First-principles data

With DFT (PBEsol), we obtain for the band of the skeletal bend at C bonded to three C and Ru (mixed with the C-C stretch of CH3 bonded to C; the highest in wavenumber of 4 such; one mode per cell) at the reacting site after the step O-H* + Ru(EtCp)(dmpd) → O-Ru(dmpd)* + EtCpH (dmpd = 2,4-dimethylpentadienyl) on SiO₂(101) (α-cristobalite, 4.9 single silanols/nm²) (in-plane cell area of 1.6 nm²) (remark: not checked against measurements; the product may have lower forms) an IR intensity per cell from the dynamic dipole normal to the surface of 4.6 km/mol.